Sn4Ge3C (space group P-43m) by LDA -> N(E) within ~0.2 eV of E_F 0.106 states/eV per atom, G_Hill 34.11 GPa, E_VRH 87.67 GPa, elastic stiffness c11 101.2 GPa, elastic stiffness c12 51.37 GPa, elastic stiffness c44 42.10 GPa
SbPbS2 (space group #194) by r²SCAN+rVV10 -> N(E) within ~0.2 eV of E_F 0.323 states/eV per atom
TiSi (titanium monosilicide) (space group #65), +2.25% shear, axes [010] and [001] by PBE -> N(E) within ~0.2 eV of E_F 0.554 states/eV per atom, average band velocity magnitude at E_F 4.425 10⁵ m/s
InBi (space group P4/mmm) by PBEsol+D3(BJ) -> N(E) within ~0.2 eV of E_F 0.532 states/eV per atom, average band velocity magnitude at E_F 9.801 10⁵ m/s
SnP (tin monophosphide) (space group #216) by LDA -> N(E) within ~0.2 eV of E_F 0.997 states/eV per atom, average band velocity magnitude at E_F 4.973 10⁵ m/s, ΔE (vs. P-3m1 phase) 263.7 meV per atom
PtNiSi (space group #216), P = 10 GPa by PBE -> N(E) within ~0.2 eV of E_F 0.593 states/eV per atom, average band velocity magnitude at E_F 6.803 10⁵ m/s
Ag2CoAl (space group #156), P = 2.5 GPa by LDA -> N(E) within ~0.2 eV of E_F 0.683 states/eV per atom, average band velocity magnitude at E_F 3.829 10⁵ m/s, spin polarisation of the electronic states near the Fermi level -28.63 %, largest local magnetic moment (spin contribution) 0.876 Bohr magnetons
RhCo (space group #166) by PBE -> N(E) within ~0.2 eV of E_F 1.483 states/eV per atom, average band velocity magnitude at E_F 3.626 10⁵ m/s, spin polarisation of the electronic states near the Fermi level -20.50 %, largest local magnetic moment (spin contribution) 1.809 Bohr magnetons
face-centered tetragonal indium metal, biaxial ε_∥ = +3%, (001) plane by r²SCAN -> N(E) within ~0.2 eV of E_F 0.460 states/eV per atom, average band velocity magnitude at E_F 14.76 10⁵ m/s
HfZrBi2Br2, free-standing 2D crystal, +1% equibiaxial in-plane strain by LDA -> N(E) within ~0.2 eV of E_F 0.512 states/eV per atom
TlBiS2 (thallium bismuth disulfide) (space group #166), same cell size and shape as TlInS2 by PBE -> N(E) within ~0.2 eV of E_F 0.040 states/eV per atom
CoRuSi2 (space group P4mm) by PBE -> N(E) within ~0.2 eV of E_F 0.625 states/eV per atom, average band velocity magnitude at E_F 2.668 10⁵ m/s
RuCuAl4 (space group #123) by WC -> N(E) within ~0.2 eV of E_F 0.347 states/eV per atom
CoNi2Sn6 (space group #139), under biaxial strain of -2.4% in the (001) plane, other dimensions fixed by TPSS -> N(E) within ~0.2 eV of E_F 0.356 states/eV per atom
bcc elemental iron (space group #229) by LDA -> N(E) within ~0.2 eV of E_F 0.905 states/eV per atom, average band velocity magnitude at E_F 4.214 10⁵ m/s, spin polarisation of the electronic states near the Fermi level 45.53 %, largest local magnetic moment (spin contribution) 2.191 Bohr magnetons; vs measured: ordered moment = 2.175 μB (α, for Fe, 300 K, spin moment)
Ti4Mo2CN (space group #164), P = 8 GPa by PBEsol -> N(E) within ~0.2 eV of E_F 0.864 states/eV per atom